First-principles data

Rh3Zn2Ge2 in R-3m by DFT (r2SCAN) => mean Bader charge (Rh) -0.57 e, mean Bader charge (Zn) 0.44 e, mean Bader charge (Ge) 0.41 e
Ti3Mn2Ag in P4/mmm by DFT (r2SCAN) => bulk modulus 151 GPa
Sc4RhPt5 in C2/m by DFT (r2SCAN) => bulk modulus 167 GPa
Ti4AuGaN2 in P-6m2 by DFT (r2SCAN) => states at Fermi level with spin-orbit coupling 0.52 per eV per atom
Sr2Pt5Si3 in Ibam by DFT (r2SCAN) => mean Bader charge (Sr) 1.44 e, mean Bader charge (Pt) -1.28 e, mean Bader charge (Si) 1.17 e
Ba2CaPd3Bi4 in P-4m2 by r2SCAN+rVV10 => mean interband ε2 from 800 to 2500 nm 24
Sc2BiTe in R3m by r2SCAN+rVV10 => nearest neighbours (Sc–Bi) 2.91 Å, nearest neighbours (Sc–Te) 2.99 Å
BaCu2Se2 in P-3m1 by r2SCAN shifted to the HSE06 gap => calculated onset above band gap 0.07 eV, onset of direct absorption at 10 per μm 2.52 eV, direct absorption at 589 nm 3.8 per μm, efficiency of an ideal solar cell 0.5 μm thick by direct absorption 27.3 %
Zr3Co3Ga in Cmcm by DFT (r2SCAN) => formation energy -0.3 eV per atom
Ca2RhIn in Cm by r2SCAN+rVV10 => elastic constant (C11) 81.8 GPa, elastic constant (C12) 67.5 GPa, elastic constant (C13) 26.5 GPa, elastic constant (C22) 75.7 GPa, elastic constant (C23) 24.4 GPa, elastic constant (C33) 13.7 GPa
HgUCl4 in C2/c by r2SCAN+rVV10 => magnetisation 0.12 T
Li3BN2 in P42/mnm by DFT (r2SCAN) => electrons per atom (filled shells, B 2p) 1.5, band centre from the valence band top (filled shells, B 2p) -3.26 eV, electrons per atom (filled shells, N 2p) 4.5, band centre from the valence band top (filled shells, N 2p) -2.31 eV